Simulation summary

Vanadium-site tantalum in Fe2VNb (P4/mmm, No. 123) (1 of 8 replaced) was studied in SevenNet-l3i5 (machine-learned potential) (remark: doubtful: it relaxed to a cell whose proportions differ from the given one's by over 8%), where its energy of substitution equals 0.0 eV.
Within PET-OMat-S (machine-learned potential), the (1 0 0) face of Mn2YbGe2 (I4/mmm, No. 139) (5.8 Å thick film) is found to have a γ_surf of 1.6 J m⁻².
The (0001) surface of PdAu3 (P63/mmc) (9.4 Å film) was studied in AM05 (remark: doubtful), where its density of electronic states g(E) within roughly 0.2 eV on either side of the Fermi level equals 0.366 states/eV per atom.
Au substituting for Pb in CsPbCl2Br (Cmmm) (1 in 6) was studied in MACE-MPA-0 (machine-learned potential), where its energy of substitution equals 3.0 eV.
Rh2Cr (Cmcm, No. 63) was studied in HSE06 (remark: doubtful: it includes the strain energy of another functional's geometry), where its ΔHf equals 0.3 eV/atom.
Within mTASK, Bi2Cs2O5 (P1, No. 1) is found to have an electron effective mass of 1.49 mₑ.
The (10-10) face of Mo2VCsO8 (P-3m1, No. 164) (4.9 Å thick film) was studied in r2SCAN, where its largest on-site spin moment equals 0.354 μB.
Within r2SCAN, Cu2SnS3 (Cmc21) (remark: doubtful: the gap is so narrow that the bands may be crossed or inverted) is found to have a calculated band gap of 0.1 eV.